Relaxed structures from a DFT study of the reaction Ti(N(CH3)2)3(Cp)* → Ti(CH3NCH2)(N(CH3)2)2(Cp)* + H* on Si-terminated C54-TiSi2(111) precovered with 8.8 Cl per nm²

They can include metastable forms and reference structures, such as a clean host or a free molecule. Learned potentials proposed many of the starting structures, and made any amorphous part.

A slab (Cl16Si64Ti32), relaxed in rev-vdW-DF2 with the first 40 atoms held:
112
Lattice="13.9682 0 0 -5.9337 13.0041 0 0 0 30" pbc="T T F"
Si 10.981 0.555 6
Si 1.509 2.181 6
Si 6.006 3.806 6
Si 10.502 5.432 6
Si 1.03 7.057 6
Si 5.526 8.683 6
Si -3.946 10.308 6
Si 0.551 11.934 6
Si 8.08 1.548 6.934
Si -1.392 3.174 6.934
Si 3.104 4.799 6.934
Si 7.601 6.425 6.934
Si -1.871 8.05 6.934
Si 2.625 9.676 6.934
Si 7.122 11.301 6.934
Si -2.35 12.927 6.934
Ti 13.449 0.798 7.256
Ti 3.977 2.423 7.256
Ti 8.473 4.049 7.256
Ti -0.999 5.674 7.256
Ti 3.498 7.3 7.256
Ti 7.994 8.925 7.256
Ti -1.478 10.551 7.256
Ti 3.019 12.176 7.256
Ti 6.051 0.165 8.19
Ti 10.548 1.791 8.19
Ti 1.076 3.416 8.19
Ti 5.572 5.042 8.19
Ti 10.068 6.667 8.19
Ti 0.597 8.293 8.19
Ti 5.093 9.918 8.19
Ti -4.379 11.544 8.19
Si 1.948 1.04 8.512
Si 6.445 2.666 8.512
Si 10.941 4.291 8.512
Si 1.469 5.917 8.512
Si 5.965 7.542 8.512
Si -3.506 9.168 8.512
Si 0.99 10.793 8.512
Si 5.486 12.419 8.512
Si 8.516 0.473 9.444
Si 13.005 2.071 9.437
Si 3.532 3.725 9.434
Si 3.01 8.613 9.433
Si 7.53 10.186 9.437
Si 8.051 5.338 9.457
Si -1.438 6.932 9.451
Si -1.979 11.838 9.481
Si 4.309 1.325 9.681
Si 8.832 2.966 9.715
Si -0.627 4.534 9.685
Si 3.825 6.23 9.719
Si 8.36 7.761 9.737
Si -1.154 9.438 9.718
Si 3.401 11.066 9.721
Si 7.866 12.679 9.742
Si 5.947 3.937 10.439
Si 0.593 12.037 10.498
Si 10.896 0.641 10.574
Si 1.487 2.255 10.562
Si 10.442 5.422 10.642
Si 0.944 7.132 10.596
Si 5.38 8.76 10.606
Si -4.037 10.365 10.655
Ti 6.794 1.572 11.004
Ti -3.149 7.997 11.025
Ti 11.384 3.044 11.136
Ti 1.886 4.76 11.101
Ti 6.339 6.375 11.066
Ti 5.834 11.288 11.058
Ti 1.37 9.6 11.211
Ti -3.58 12.864 11.239
Ti 7.711 8.928 11.827
Ti 3.921 2.457 11.932
Ti -1.14 5.701 11.869
Ti 2.89 12.29 11.916
Ti 13.338 0.793 12.024
Ti 8.437 4.215 11.952
Ti 3.351 7.401 11.988
Ti -1.635 10.579 12.017
Si -0.1 3.413 12.106
Si 4.881 0.149 12.173
Si 9.151 1.769 12.189
Si -0.825 8.171 12.208
Si 3.877 9.972 12.16
Si 8.211 11.373 12.242
Si 4.191 5.027 12.297
Si 6.103 3.709 12.738
Si 10.171 6.225 12.828
Si 0.59 11.493 12.842
Si 1.633 2.146 13.139
Si 0.959 6.126 13.188
Si 7.851 6.657 13.221
Si 4.989 12.751 13.214
Si 9.576 8.529 13.347
Si 5.708 9.06 13.338
Cl 11.768 1.998 13.484
Cl -3.169 11.682 13.479
Cl 1.777 8.415 13.558
Cl 8.936 3.044 14.139
Cl 4.685 1.264 14.169
Cl -2.305 5.492 14.201
Cl 4.176 6.285 14.154
Cl -1.156 9.199 14.196
Cl 7.975 12.497 14.172
Cl 1.839 12.169 14.436
Cl 1.592 2.203 15.242
Cl 1.049 5.684 15.216
Cl 7.406 6.16 15.207
Cl 4.961 12.495 15.284
Cl 9.822 8.781 15.397
Cl 5.555 9.16 15.416
